Calculated properties

Within r²SCAN+U+rVV10, NaMo6Cl13(01-1) surface [#2] (terminated by Na (out of NaCl) over Cl (out of NaCl) and Cl, from the bulk band edges) is found to have an ionization energy of 6.76 eV.
Within DFT-HSE06, the (010) surface of ZnSnSbP [Cc] (ending in SnSb over P, from the bulk band edges) is found to have an ionization energy of 4.95 eV.
Within DFT-HSE06, La3BiO7(001) surface [#63] (terminated by La2O3 over 2 O, from the bulk band edges) is found to have an ionization energy of 4.82 eV.
Y2AgCuO4(10-10) surface [#187] (terminated by CuO2 over 2 Y, from the bulk band edges) was studied in DFT-HSE06, where its ionization energy equals 5.66 eV.
BaSrSn(001) surface [#62] (terminated by Ba over Sn, from the bulk band edges) was studied in DFT-HSE06, where its ionization energy equals 2.34 eV.
RbBaTaS4(101) surface [#62] (terminated by 2 S over Rb, from the bulk band edges) was studied in DFT-HSE06, where its ionization energy equals 5.70 eV.
Within DFT-HSE06, Ga2AlN3(100) surface [#44] (terminated by Ga2AlN3 over Ga2AlN3, from the bulk band edges) is found to have an ionization energy of 6.61 eV.
Ca2CrVO7(20-1) surface [#8] (terminated by O over 2 O, from the bulk band edges) was studied in r²SCAN+U, where its ionization energy equals 5.96 eV.
As measured, CaF2 (Fm-3m) has an ionisation energy of 11.96 eV (printed as work function, counted from valence band top). CaF2(111) surface [#225] (terminated by F over Ca, from the bulk band edges) was studied in DFT-HSE06, where its ionization energy equals 9.65 eV.
CuCoO3(01-12) surface [#148] (terminated by 2 O over CuCo, from the bulk band edges) was studied in r²SCAN+U, where its ionization energy equals 6.37 eV.
Ba8ZrTi7O24(100) surface [#107] (terminated by ZrTi7O16 over Ba8O8, from the bulk band edges) was studied in DFT-r2SCAN, where its ionization energy equals 6.60 eV.
Within r²SCAN+U, Sr2FeUO6(010) surface [#14] (terminated by O over O, from the bulk band edges) is found to have an ionization energy of 4.85 eV.
Within DFT-r2SCAN, the (010) surface of BiMgO(AsO4) [P-1] (ending in O over As, from the bulk band edges) is found to have an ionization energy of 8.05 eV.
La2Te4O11(201) surface [#15] (terminated by O over Te, from the bulk band edges) was studied in DFT-HSE06, where its ionization energy equals 6.82 eV.
Within DFT-r2SCAN, LaSiO3F(10-12) surface [#190] (terminated by F over SiO2, from the bulk band edges) is found to have an ionization energy of 7.30 eV.
Within DFT-r2SCAN, GeAs4S8(100) surface [#216] (terminated by As2S4 over Ge, from the bulk band edges) is found to have an ionization energy of 5.52 eV.